Simulation summary

r²SCAN+rVV10 gives a Cl atom (in BCl2; bonded to B; one of 2 alike) of reacted BCl3 (split into BCl2 (on O) and Cl (on Si)) on SiO2 (amorphous, dried, strained and exposed Si, free OH: 1.4/nm²) (adsorption density 0.69 nm⁻²) (remark: one small patch, and a learned potential made the glass; the surface is metastable, as it has a lower form; other products may be lower) a Cl–B bond length of 1.75 Å and a vertical distance above the highest heavy atom of the adsorbate-free surface of 1.6 Å.